According to DFT-PBEsol, Sc_Mo in calcium molybdenum oxide (C2/c, No. 15) (1/4 substitution) has a net spin magnetisation per cell of 3 μB and a largest single-site spin moment (m_max) of 0.497 μB. According to DFT-r2SCAN, neutral In_Ba in BaInCrF₆ (P3m1, No. 156) (54-site supercell) has a net spin magnetisation per cell of 17 μB and a largest single-site spin moment (m_max) of 2.531 μB. At the DFT (LDA) level, neutral S_P in TlPS₃ (Immm, No. 71) (40-site supercell) shows a net spin magnetisation per cell of 1 μB and a largest single-site spin moment (m_max) of 0.263 μB. According to MGGAC, Co_Ti in half-Heusler TiPtGe (F4̄3m, No. 216) (1/8 substitution) has a net spin magnetisation per cell of 4.993 μB and a largest single-site spin moment (m_max) of 2.519 μB. At the r2SCAN+D3(BJ)-ATM level, Ti_Al (next to 1 N) in Al₆C₃N₂ (R3̄m, No. 166) (1/24 substitution) (remark: doubtful: the moment doesn't fit the electron count, so bands are partly filled on this k-mesh) shows a net spin magnetisation per cell of 1.25 μB and a largest single-site spin moment (m_max) of 0.608 μB. At the DD-RSH-CAM level, neutral V_N in tantalum(III) nitride (I4₁md, No. 109) (36-site supercell) shows a net spin magnetisation per cell of 1 μB. According to DFT-PBEsol, Se_As in Cs₂GeAs₂ (Ibam, No. 72) (1/12 substitution) has a net spin magnetisation per cell of 0.988 μB and a largest single-site spin moment (m_max) of 0.089 μB. At the r2SCAN+D3(BJ) level, Br substituting for O (5-fold site) in BaAl2O4 (P6322) (12.5% Br) shows a net spin magnetisation per cell of 1 μB and a largest single-site spin moment (m_max) of 0.069 μB. According to vdW-DF2, Mg substituting for W (site 1 of 2) in monoclinic WO3 (P21/c) (1 in 8) (remark: doubtful: the moment doesn't fit the electron count, so bands are partly filled on this k-mesh) has a net spin magnetisation per cell of 3.333 μB and a largest single-site spin moment (m_max) of 0.614 μB. According to DFT-r2SCAN, Mg_Li in beta-LiVPO₅ (1/4 substitution) has a net spin magnetisation per cell of 5 μB and a largest single-site spin moment (m_max) of 1.298 μB. According to DFT-HSE06, neutral V_Ru in Sr₂RuCoO₆ (C2/m, No. 12) (40-site supercell) has a net spin magnetisation per cell of 20 μB and a largest single-site spin moment (m_max) of 2.476 μB. At the DFT (LDA) level, Cd_Ga in alpha-gallium sesquioxide (R3̄c, No. 167) (1/28 substitution) shows a net spin magnetisation per cell of 0.999 μB and a largest single-site spin moment (m_max) of 0.101 μB. According to r2SCAN+D3(BJ), Nb_V (site 3 of 3) in Ba₂V₃O₉ (P2₁, No. 4) (1/6 substitution) has a net spin magnetisation per cell of 2 μB and a largest single-site spin moment (m_max) of 1.533 μB. According to AK13, neutral Ti_Nb in TiNbF₆ (Fm3̄m, No. 225) (32-site supercell) has a net spin magnetisation per cell of 11 μB and a largest single-site spin moment (m_max) of 1.714 μB. According to DFT (LDA), neutral V_Rb in Rb₂NiF₅ (P4/mmm, No. 123) (32-site supercell) (remark: doubtful: the k-mesh, or the interpolation on it, may be too coarse) has a net spin magnetisation per cell of 0.500 μB and a largest single-site spin moment (m_max) of 0.106 μB. According to DFT-PBEsol, Fe_Nb in rock-salt columbium carbide (1/27 substitution) (remark: doubtful) has a net spin magnetisation per cell of 3.26 μB and a largest single-site spin moment (m_max) of 2.583 μB. According to DFT-r2SCAN, Cr_In in tetragonal silver indium disulfide (1/10 substitution) has a net spin magnetisation per cell of 3 μB and a largest single-site spin moment (m_max) of 2.910 μB. At the TASK level, Pb_Bi in Ca₂BiSbO₆ (R3, No. 146) (1/4 substitution) shows a net spin magnetisation per cell of 1 μB and a largest single-site spin moment (m_max) of 0.235 μB. According to DFT-PBEsol, neutral V_Ca in Ca₂PtO₄ (Cmmm, No. 65) (28-site supercell) (remark: doubtful: the moment doesn't fit the electron count, so bands are partly filled on this k-mesh) has a net spin magnetisation per cell of 0.946 μB and a largest single-site spin moment (m_max) of 0.092 μB. At the SCAN+rVV10 level, Se_N in beta-CuCNS (P6₃mc, No. 186) (1/8 substitution) shows a net spin magnetisation per cell of 1 μB and a largest single-site spin moment (m_max) of 0.416 μB. At the r2SCAN+D3(BJ) level, Ga_Hg in Hg₂ZnS₃ (C2, No. 5) (12.5% Ga doping) shows a net spin magnetisation per cell of 0.971 μB and a largest single-site spin moment (m_max) of 0.172 μB. According to DFT-r2SCAN, neutral V_I in PbFCl-type BaFI (24-site supercell) (remark: doubtful) has a net spin magnetisation per cell of 0.999 μB. At the DFT-HSE06 level, neutral Gdᵢ in CsGdTe₄ (P4/nbm, No. 125) (24-site supercell) (remark: doubtful) shows a net spin magnetisation per cell of 34.5 μB and a largest single-site spin moment (m_max) of 6.905 μB. According to r2SCAN+D3(BJ), P_S in Ag₂Bi₂O₂SSe (P4mm, No. 99) (1/4 substitution) (remark: doubtful) has a net spin magnetisation per cell of 0.996 μB.